Computed values

GaIn₂Pd₂ in P-3m1 by r2SCAN, from the optical spectrum => free-carrier plasma frequency ω_p 5.65 eV
Mn₂Pa in Fd-3m by r2SCAN, from the optical spectrum => free-carrier plasma frequency ω_p 3.07 eV
SnNiMg in F-43m by r2SCAN, from the optical spectrum => free-carrier plasma frequency ω_p 7.09 eV
Cu₄Si in P2₁3 by r2SCAN, from the optical spectrum => free-carrier plasma frequency ω_p 3.54 eV